r²SCAN ΔSCF on r²SCAN+rVV10 geometries run on fluorinated bixbyite In₂O₃(111) at a bridging F coverage of 3.4 nm⁻², surface In atom (bonded to 5 O; 1.5 Å below the surface's top heavy atom; one of 6 alike) (remark: its lab check passed, but had no case like this; its calibration, in a metal, may not carry over) finished: In 3d5/2 XPS binding energy on the vacuum scale with single-line experimental calibration = 450.27 eV
r²SCAN+rVV10 run on bare TiN(100), bis(cyclopentadienyl)dihydridomolybdenum adsorbed on a full inhibitor layer of acetic acid (bound by AcOH → C2H3O2* + ½ H2; 5.6 per nm²), less one molecule per cell,, 1.78 nm² cell (remark: not checked against measurements) finished: molecular adsorption energy, E(surface + molecule) − E(surface) − E(molecule) = -1.20 eV
r²SCAN+SOC + Boltzmann transport with a constant mean free path run on LuNiGa (space group Pnma, no. 62), crystal structure from r2SCAN, cell edges b, a, c in order of increasing length (remark: the same calculation in r2SCAN missed its lab check; so anisotropic that a polycrystal's value can lie far from the mean) finished: weak-field ordinary Hall coefficient at 295 K with the magnetic field along the a axis = -1.55 ×10⁻¹⁰ m³/C, ordinary RH (B ∥ b, B → 0, 295 K) = -3.43 ×10⁻¹⁰ m³/C, initial slope dρ_H/dB of the ordinary Hall resistivity at 295 K for B ∥ c (negative if electron-like) = -0.875 ×10⁻¹⁰ m³/C, directional mean of the ordinary Hall coefficient for ωcτ ≪ 1 at 295 K (RH < 0 for electrons) = -1.95 ×10⁻¹⁰ m³/C
scalar-relativistic r²SCAN run on isolated neutral S–S diatomic system, lowest state found, φ defined by V(r) = (Z_1Z_2e²/4πε_0r)φ(r) (remark: not checked against measurements) finished: ratio of the interatomic potential to the unscreened nuclear Coulomb repulsion at 1 Å = 0.0189, ratio of the interatomic potential to the unscreened nuclear Coulomb repulsion at 1.1 Å = 0.0127, ratio of the interatomic potential to the unscreened nuclear Coulomb repulsion at 1.2 Å = 0.00785, ratio of the interatomic potential to the unscreened nuclear Coulomb repulsion at 1.3 Å = 0.00430, ratio of the interatomic potential to the unscreened nuclear Coulomb repulsion at 1.4 Å = 0.00178, ratio of the interatomic potential to the unscreened nuclear Coulomb repulsion at 1.5 Å = 4.57e-05
LAK on r²SCAN geometries run on amorphous In-Ga-Zn-O (In:Ga:Zn = 1:1:2), O atom (bonded to 2 In and 2 Zn at 1.98 to 2.21 Å), quenched, defect-free, sample ID 3 (remark: such values missed their lab check; a learned potential made the glass) finished: ¹⁷O quadrupole coupling constant (C_Q) = 2.12 MHz
ωB97M-V//ωB97X-D3(BJ) run on gas-phase ion-pair formation e⁻ + Hf(OEt)4 → Hf(OEt)3⁺ + OEt⁻ + e⁻ (remark: not checked against measurements) finished: thermodynamic energy threshold E_thr at 0 K = 9.32 eV
r²SCAN+rVV10//rev-vdW-DF2 run on reaction C2* → 2 C* on Ni-terminated δ-Ni2Si(100) (axes b < a < c) (remark: the same calculation in rev-vdW-DF2 missed its lab check; the surface itself rearranges) finished: Ea from the adsorbed reactant = 2.30 eV
r²SCAN run on wurtzite Ga₀.₇₅Sc₀.₂₅N containing 12.5 at.% boron relative to total cations, unstressed, one Ga₃₀Sc₁₂B₆N₄₈ SQS, uniform polarity inversion across the flat-layer hexagonal state finished: c-axis spontaneous polarization, half the polarization change on switching = 122.4 μC/cm²
r²SCAN run on reduced-density amorphous InGaZnO₄ (ρ = 4.75 g cm⁻³), Ga atom (bonded to 4 O; 3.21 Å from the defect) at an O vacancy holding two H (charge +2; as one H on metal and a hydroxyl; the missing O was bonded to 2 In and 1 Ga; nearest metals Ga at 1.7 Å, In at 2.0 Å, In at 2.3 Å, In at 3.6 Å and Zn at 4.6 Å) (remark: such values missed their lab check; a learned potential made the glass) finished: nuclear quadrupole coupling constant C_Q of ⁷¹Ga = 9.2 MHz, quadrupolar asymmetry parameter ηQ = 0.81
HISS run on baddeleyite-type hafnium oxide, B interstitial, total spin moment of 0 μB in the +3 charge state and 1 μB in the +2 charge state, with a metastable structure in the +3 charge state (remark: one charge is never the lowest (negative U); the host also self-traps holes; such values missed their lab check) finished: luminescence band width at 0 K for capture of a hole by the defect with charge +2 = 0.75 eV
HSE06 on r²SCAN+rVV10 geometries run on cerium-doped HfO₂, orthorhombic, space group Pbcn (No. 60), 12.5% cation-site doping, unstressed, disorder represented by a single Hf₂₈Ce₄O₆₄ quasirandom cell (remark: not checked against measurements) finished: energy relative to the polar o-phase (Pca2_1) = 5.9 meV per formula unit
transition-state theory on rev-vdW-DF2//r²SCAN+rVV10 run on α-cristobalite SiO₂(101) surface with a single-silanol density of 4.9 nm⁻², reaction O-HfCl2(OH)* + H2O → O-HfCl(OH)2* + HCl (co-reactant's ligand exchange; following O-H* + HfCl4 → O-HfCl3* + HCl and then O-HfCl3* + H2O → O-HfCl2(OH)* + HCl; the grafted Hf is bonded to one O and one OH of the surface), 1.63 nm² supercell (remark: r2SCAN+rVV10 missed its lab check on barriers; the products lie above the transition state) finished: log10 of the rate coefficient in s⁻¹ for crossing the barrier out of the adsorbed state at 300 °C = 6.6, log10 of the rate coefficient in s⁻¹ for crossing the barrier out of the adsorbed state at 400 °C = 7.7
rev-vdW-DF2 run on SiBrN(CH₃)₂* → SiN(CH₃)₂* + Br* on the Si-terminated tetragonal WSi₂(112) surface finished: Si–Br distance in the transition state, breaking bond = 2.48 Å, magnitude of the imaginary frequency at the transition state in the rigid-slab approximation = 52 1/cm, net atomic Bader charges summed over the adsorbate in the transition state = -0.55 e, zero-point energy contribution to the forward activation barrier = -0.02 eV
r²SCAN run on Sn_Ga+H near the a-SiO₂/a-InGaZnO₄ interface (model 2), 6.3 Å into the a-InGaZnO₄ from interface 1 (remark: one site in one model; this method missed its lab check) finished: O-H bond length, charge state +2 = 0.980 Å, ωe of the O-H stretch, charge state +2 = 3433 1/cm, anharmonic O-H stretch LVM frequency, charge state +2 = 3165 1/cm, harmonic O-D stretch wavenumber at charge state +2 = 2499 1/cm, anharmonic O-D stretching frequency, charge state +2 = 2359 1/cm
PW6B95-D3(BJ)//ωB97X-D3(BJ) run on gas-phase silylation reaction Rh(CH₂CHCH₂)₃ + SiHCl₃ → Rh(CH₂CHCH₂)₂(SiCl₃) + CH₃CHCH₂ (remark: not checked against measurements) finished: ΔHr(T = 298 K) = -92.1 kJ/mol
ωB97M-V//ωB97X-D3(BJ) run on gaseous SeHBr, name: bromohydridoselenium finished: Br 4p AO contribution to the excess-electron MO (optimized anion) = 54 %, Se 4p AO contribution to the excess-electron MO (optimized anion) = 43 %, √⟨r²⟩ of the excess-electron orbital at the anion's equilibrium structure = 2.2 Å